DFT results

Task: estimate the r2SCAN+U, scaled to measurement result for Mg2NH [Pmmn, No. 59].
Answer: r2SCAN+U-derived photon energy of Mn(II) emission 1.94 eV

Q: What does r2SCAN+U, scaled to measurement give for MgAlBO4 [Pnma]?
A: The r2SCAN+U-derived photon energy of Mn(II) emission is 1.83 eV.

Q: What does r2SCAN+U, scaled to measurement give for CsZnVO4 [Pna21, No. 33]?
A: The r2SCAN+U-derived photon energy of Mn(II) emission is 1.88 eV.